Calculated properties

cubic BN, C_B defect, μ_tot(q = 0) = 1 μB, μ_tot(q = -1) = 0 μB / r2SCAN (remark: one charge is never the lowest (negative U); such values missed their lab check) / free-to-bound emission linewidth at 0 K (hole capture in charge state -1) 0.75 eV
amorphous In-Zn oxide (In:Zn = 5:1), In atom (bonded to 6 O at 2.09 to 2.45 Å), defect-free, quenched sample 3 / HSE06 on r2SCAN geometries (remark: such values missed their lab check, which had only other elements; a learned potential made the glass) / quadrupole coupling constant C_Q of ¹¹⁵In -331 MHz
clean β-Si3N4(0001) surface, etch step SF6(g) → F (on 1 Si) + SF5 (on 1 N and 1 Si) (SF6 breaking its S-F bond), simulation cell of 1.50 nm² / r2SCAN+rVV10 (remark: the surface is metastable, as it has a lower form) / zero-point energy correction to the adsorption energy prior to reaction 0.01 eV / ZPE correction to the reaction energy (separated reactants → product) 0.02 eV
reaction Rh(hfac)* → Rh* + hfac* on Rh(100), hfac: hexafluoroacetylacetonate / RPBE//rev-vdW-DF2 (remark: this method puts whole depositions too far uphill; a bond is so stretched that an adsorbate may be little more than its pieces) / ΔE of reaction with adsorbates at infinite separation -0.18 eV
4H-SiC, (B_Si–Mg_Si) defect complex, 4H polytype, charge 0, spin 3/2, on the quasi-cubic site of Si and the quasi-cubic site of Si, about C1 symmetry, nucleus: Si with 4 C at 1.88 to 1.90 Å, 1.88 Å from the atom with the most spin / HSE06 (remark: the ground state is unsure; the isotropic part lacks core polarization) / isotropic part of the ²⁹Si hyperfine tensor 12.0 MHz / b(²⁹Si) (A∥ = a + 2b) -0.36 MHz
aqueous-phase [WF4(OH)(H2O)]−, octahedral structure, 2S + 1 = 3 / ωB97M-V/SMD//B3LYP-D4 with no outer waters / q_IAO(W) 1.88 e / IAO atomic charge averaged over the F ligands -0.64 e / net charge of the coordinated OH group in the intrinsic atomic orbital basis -0.49 e / intrinsic atomic orbital (IAO) charge of the aqua ligand 0.19 e / most positive IAO partial charge among the hydrogen atoms 0.444 e / electron spin population at the tungsten centre 1.80
GaSb [F-43m], C on Sb's site at the Ga core of the 30° Shockley partial, Burgers vector 1/6⟨112⟩, line along ⟨110⟩, glide plane (111), core structure: glide set, with its core atoms paired along the line, one defect per 17.3 Å of line / HSE06 on r2SCAN geometries (remark: not checked against measurements; an electronic state is unsure) / ground-state charge of the core-segregated defect with EF at the middle of the band gap -1 e / ground-state charge of the defect in bulk material away from the dislocation, EF at the middle of the band gap -1 e
product complex of the gas-phase protolysis Rh(cod)Cp + PH3 → Rh(PH2)(cod) + CpH, singlet; cod: 1,5-cyclooctadiene / PW6B95-D3(BJ)//ωB97X-D3(BJ) (remark: not checked against measurements) / ΔH(298 K) relative to separated reactants 57.0 kJ mol⁻¹
(101) α-cristobalite SiO2 bearing 4.9 OCH3 groups per nm², etch step (*O)3Si(OCH3) + H2O(g) → (*O)3Si(OH) + CH3OH(g) (H2O replacing OCH3), simulation cell of 1.63 nm² / RPBE//r2SCAN+rVV10 (remark: r2SCAN+rVV10 missed its lab check on barriers) / intrinsic activation barrier (referenced to the adsorbed reactants) 1.78 eV / E(TS) − E(separated reactants) 1.74 eV / backward activation energy Ea,b (adsorbed products as reference) 1.65 eV
c-In2O3, (C_O–F_O) defect complex, charge 0, spin 1/2, about C1 symmetry, nucleus: In with 5 O at 2.18 to 2.21 Å and 1 C at 2.33 Å, 2.33 Å from the atom with the most spin / PBEsol on HSE06 geometries (remark: this charge is never the stable one; the isotropic part lacks core polarization) / isotropic hyperfine coupling constant a_iso for ¹¹⁵In 302 MHz / ¹¹⁵In dipolar hyperfine coupling T (A∥ = A_iso + 2T) 31.7 MHz
amorphous La2Si2O7, reaction Si-O + H2 → Si-H + H-O of one molecule with one Si-O bond, at one 1.61 Å bond picked as typical, with the attacked Si bonded to 4 O, and the leaving O to 1 Si and 2 La at angles of 100° and 143° to the bond / PBE0-D3(BJ) on r2SCAN+rVV10 geometries (remark: the same calculation in r2SCAN+rVV10 missed its lab check on reaction energies; a learned potential made the glass; other bonds change too; the search is unsure in glasses with a metal; the attacked bond doesn't fully break) / E(product) − E(empty glass) − E(free molecule) 1.05 eV
Ge(001)-(2×1) with no spectator adsorbates around the reaction site, reaction GaCH3* → Ga* + CH3* (decomposition of an adsorbed fragment; the group's CH3 moves to a surface Ge atom that is two bonds from its site) bridging the two atoms of one dimer (Ge and Ge), A = 2.56 nm² per surface cell / transition-state theory on rev-vdW-DF2//r2SCAN+rVV10 (remark: r2SCAN+rVV10 missed its lab check on barriers; the surface rearranged as it relaxed) / common logarithm of the rate constant in s⁻¹ for going from the path's initial state over the barrier at 300 °C 5.4 / common logarithm of the rate constant in s⁻¹ for going from the path's initial state over the barrier at 400 °C 6.5 / common logarithm of the rate constant in s⁻¹ for going from the path's initial state over the barrier at 500 °C 7.3
rock salt AlN with As on 4.17% of the anion sites, Al48N46As2 supercell, zero stress / PBEsol (remark: the same calculation in r2SCAN+rVV10 missed its lab check) / energy referenced to the wurtzite polymorph 329.5 meV per formula unit
wurtzite-phase Ga0.67Sc0.33N (0001) layer between two grounded C-terminated TaC (111) contacts, single-domain film of 8 cation layers, zigzag-chain ordering of the minority cation, abrupt interfaces, rocksalt TaC coherently strained to the film / PBEsol on r2SCAN+rVV10 geometries (remark: the same calculation in HSE06 missed its lab check) / conduction-band offset from the electrode Fermi level (P away from the interface) 1.59 eV / EC − EF at the interface that the polarisation points towards 1.88 eV / p-type Schottky barrier with polarisation pointing away from the interface 1.48 eV / hole SBH at the interface on the head side of the polarization vector 1.18 eV
non-crystalline Ga-Zn oxide of metal composition Ga:Zn = 1:1, O atom (bonded to 1 Ga and 2 Zn at 1.81 to 2.02 Å), quenched sample no. 3, free of defects / HSE06 on r2SCAN geometries (remark: such values missed their lab check; a learned potential made the glass) / ¹⁷O quadrupole coupling C_Q (eQV_zz/h) 3.49 MHz
ferroelectric orthorhombic HfO2, (Si_Hf–V_O) defect complex, charge -1, spin 1/2, on the O site with 3 Hf at a mean 2.10 Å, about C1 symmetry, nucleus: Hf with 6 O at 2.00 to 2.29 Å, 3.28 Å from the atom with the most spin / PBEsol on HSE06 geometries (remark: the electron may be partly the host's own; the isotropic part lacks core polarization) / isotropic hyperfine coupling constant of ¹⁷⁷Hf 38.4 MHz / ¹⁷⁷Hf dipolar HFC A_dip (A∥ = A_iso + 2A_dip) 3.61 MHz